First-principles data

Task: estimate the LAK on r2SCAN geometries result for an O atom (bonded to 2 Ga and 1 Zn at 1.80 to 1.98 Å) in amorphous gallium zinc oxide with an atomic Ga:Zn ratio of 2:1 (melt-quench model no. 1, without defects) (remark: such values missed their lab check; a learned potential made the glass; the sign means little, as η is near 1).
Answer: nuclear quadrupole coupling constant C_Q of ¹⁷O 4.46 MHz

Task: estimate the ωB97X-D3(BJ) result for gaseous SnCl2(NEt2)⁺ (singlet, in loosely held pieces, cation of: dichloro(diethylamido)tin).
Answer: stockholder (Hirshfeld) charge on Sn 0.59 e and Hirshfeld atomic charge of each Cl -0.23 e

Q: What does ωB97M-V/SMD//B3LYP-D4 give for the aqueous-phase reaction of F⁻ with Si(OH)₃-SiH₃ (Si cluster model) that breaks the Si-Si bond (associative pathway, 3 additional explicit waters, etchant concentration 1 mol/L) (remark: this method missed its lab check)?
A: The G(product complex) − G(separated reactants) at 25 °C is -87.1 kJ mol⁻¹.

Task: estimate the PBE0-D3(BJ) result for the gas-phase reaction AlMe2(OSiH3) → AlMe(OSiH3) + Me (remark: not checked against measurements).
Answer: BDE_298 333.2 kJ mol⁻¹ and entropy of reaction, ΔS_rxn (T = 298 K, P = 1 bar) 130 J/(mol K)

Task: estimate the PBEsol ΔSCF on r2SCAN+rVV10 geometries result for a surface Al atom (bonded to 5 O; 1.3 Å below the adsorbate-free surface's top heavy atom) beside the adsorbed product of the step OH* + MeSO3H → O3SMe* + H2O on hydroxylated α-Al2O3(0001), with 15.3 bridging OH per nm² (coverage 0.73 per nm²) (remark: its lab check passed, but had no case like this; its calibration, in a metal, may not carry over; the product may have lower forms).
Answer: aluminum 2p3/2 ionisation energy referred to the adsorbate-free surface's vacuum level after calibration against a single measured line 77.81 eV

Q: What does HSE06 on r2SCAN geometries give for an O atom (bonded to 1 In and 3 Zn; 3.05 Å from the defect) (the higher in coupling of 2 such) at an O vacancy (charge 0; the missing O was bonded to 1 In and 3 Zn; nearest metals Zn at 1.4 Å, Zn at 1.8 Å, In at 2.0 Å, Zn at 2.5 Å and Zn at 3.1 Å) in amorphous indium zinc oxide with an atomic In:Zn ratio of 1:3 (remark: such values missed their lab check; a learned potential made the glass; the structure isn't a minimum in HSE06)?
A: The nuclear quadrupole coupling constant C_Q of ¹⁷O is 2.08 MHz.

Q: What does RPBE//r2SCAN+rVV10 give for the etch step (*Si)2(*SiH)SnF + HF(g) → (*Si)(*SiH)SnF2 + *SiH (HF breaking the Sn-Si back bond; Sn in place of the reacting Si atom) on (100) silicon with a 2×1 dimer reconstruction and every dimer atom singly H-terminated (lateral cell size: 1.18 nm²) (remark: r2SCAN+rVV10 missed its lab check on barriers)?
A: The E(TS) − E(adsorbed reactants) is 1.51 eV, the TS energy relative to isolated reactants is 1.25 eV and the backward barrier is 0.97 eV.

Q: What does HSE06 ΔSCF on r2SCAN geometries give for an In atom (neighbours O at 2.07, 2.11, 2.11, 2.14 and 2.21 Å; nearest metal Ga at 3.08 Å) in amorphous InGaZnO4 (cooled at 270 K/ps) (defect-free, quenched sample 7) (remark: not checked against measurements; a learned potential made the glass)?
A: The core-electron binding energy shift ΔCEBE of In 3d from the In mean in the defect-free film is 0.11 eV.

Task: estimate the binary-encounter-Bethe (BEB) theory on Hartree-Fock orbitals with an ωB97M-V threshold result for gaseous Ge(SiH3) (name: (silyl)germanium) (remark: not checked against measurements).
Answer: maximum of the total ionization cross section σ_ion(E) for electron collisions 9.20 Å² and electron energy at the ionization cross section maximum 50 eV

Q: What does r2SCAN+rVV10//rev-vdW-DF2 give for CH3CH2CH3 adsorbed on Ru(0001) (remark: the same calculation in rev-vdW-DF2 missed its lab check)?
A: The adsorption energy ΔE_ads (exothermic negative) is -0.53 eV and the formation energy with CH₄(g) and H₂(g) as reference states is 0.98 eV.

Q: What does HSE06 (partly with r2SCAN force constants) + T-matrix and Boltzmann transport give for a Mo(Ga) center in GaAs (defect density 1e20 cm-3, +1 charge state, 2 unpaired spins, electron-phonon scattering not included) (remark: the same calculation in r2SCAN missed its lab check on dopants that give free carriers; the defect's scattering is probably a little low; leaves out scattering by the defect's spin or reorientation; from a small supercell, whose images affect the defect strongly)?
A: The phonon thermal conductivity at 200 K is 48.0 W/(m K), the phonon thermal conductivity at 400 K is 25.6 W/(m K) and the phonon thermal conductivity at 600 K is 17.3 W/(m K).

Q: What does ωB97M-V//ωB97X-D3(BJ) give for gaseous AlH3(NMe3) (name: trihydrido(trimethylamine)aluminium)?
A: The E(cation, optimized) − E(cation, neutral geometry) is -1.09 eV.